Computed values

Task: estimate the r²SCAN result for LaB2C2 (P4/mbm).
Answer: pressure coefficient of the highest-frequency mode 7.4 cm-1/GPa, Gruneisen parameter of the highest phonon mode 0.90, γ_min for phonon modes with ω ≥ 50 cm-1 -0.02 and K 156 GPa

Q: What does r2SCAN and r2SCAN+rVV10 give for Bi(HSeO3)(SeO3) (Cmc2_1, orthorhombic)?
A: The optical permittivity ε_opt is 3.33, the lattice contribution to the static dielectric constant is 9.17, the index of refraction (n) is 1.82, the birefringence Δn is 0.251, the reflectance in the transparent region below the gap is 0.085 and the αe is 17.1 Å³ per formula unit.